Computed values

At the PBEsol level, Si: silicon with 1 Na added and 3 Si removed, in charge state −1, structure 921bc1 shows an energy relative to the starting structure of -2.34 eV.